Within r2SCAN meta-GGA, an ultrathin sheet of Y2GeCl2 is found to have an a-axis length of 4.081 angstrom and a thickness between the outermost atoms of 6.347 angstrom.

Within r2SCAN meta-GGA, a Sn-on-Si substitution (Sn_Si) in CaLaGaSi (Amm2) (1-in-7 replacement) is found to have an a-axis length of 4.132 angstrom, a unit-cell parameter b of 4.585 angstrom, a length of lattice vector c of 11.19 angstrom, a ⟨d⟩ from the doped site to its 2 NNs of 2.753 angstrom and a relative change in mean atomic volume of 1.849 %.